Simulation summary

Ru2IrO6 (ruthenium iridium oxide), (0001) film, film thickness ~8 Å, {111}-oriented with respect to the parent cubic axes | DFT-HSE06 | DOS within ~0.2 eV of E_F 0.121 states/eV per atom
YTaN2O in Pmc21 | SevenNet-0 (machine-learned potential) (remark: without LO-TO splitting) | highest-frequency Γ mode without LO–TO splitting 810 cm⁻¹
La-Ta-Ru compound LaTa2Ru3 in P4/mmm | DFT-r2SCAN | formation energy per atom -0.38 eV/atom
Ni-Au-Zn compound Ni2AuZn, (100) film, approximately 8 Å thick, indexed in the ordered unit cell, with Cu on the outermost Au sites | HSE12s | spin polarization near E_F -5.17 % | maximum local spin moment 1.038 Bohr magnetons
ordered Sn0.5Si3Ge2.5C in P1 | DFT-r2SCAN | length of lattice vector a 3.702 angstrom | b 6.497 angstrom | c 11.15 angstrom
Ti3Si (titanium silicide) in Pm-3n, neutral O interstitial (O_i), simulation box of 32 atoms | DFT-r2SCAN | DOS within ~0.4 eV of E_F 1.213 states/eV per atom
ordered La3In0.75Ga0.25 in P4/mmm, Hf incorporated on the La sublattice (Hf_La) (site 3 of 5), substitution level 1/24 | SG4 | DOS within ~0.4 eV of E_F 1.208 states/eV per atom
NbCr2Se6, neutral Se vacancy (next to 1 Cr and 2 Nb) in a sheet, 27-atom cell | DFT-r2SCAN (remark: doubtful) | workfunction 5.35 eV